1. SiWO5 (space group Amm2, no. 38): GGA-PBEsol density of states N(E) averaged over approximately EF ± 0.2 eV 0.150 states/eV per atom
2. CrMn2Ru (space group Fm-3m, no. 225): GGA-PBEsol (remark: doubtful) net spin moment 0.98 μ_B/atom